Crystal; Space group; Case; Theory; Result
ZrTi2NiSi4; Pm, no. 6; -; SevenNet-0 (machine-learned potential); energy of formation -0.7 eV per atom
HfNbSeSTe2; P3m1, no. 156; 1:1 superlattice; HSE06 hybrid DFT; theoretical band gap 0.0 eV
VSe2; R3m; -; v2-sregTM; net moment 0.3 μB per atom
MgSiAsP; P-4, no. 81; 2:2 superlattice; r2SCANh; theoretical band gap 2.0 eV
Si2SnGe; P-4m2; 1 + 1 superlattice; LC-ωPBE; theoretical band gap 5.0 eV
RuCoCuAl; P4mm, no. 99; -; PET-OMat-S (machine-learned potential); volume 12 Å³ per atom
Ti3Zn; Pm-3m, no. 221; -; TM; density of states within about 0.4 eV of the Fermi level 1.197 states/eV per atom
Mo2IrCo; I4/mmm, no. 139; -; DFT (PBEsol); "elastic constant C33 507.0 GPa; elastic constant C44 199.8 GPa; highest zone-centre vibration of the computed cell 233.9 cm⁻¹; Poisson's ratio (Hill average) 0.286; longitudinal speed of sound in a polycrystal 6.173 km/s; transverse speed of sound in a polycrystal 3.379 km/s"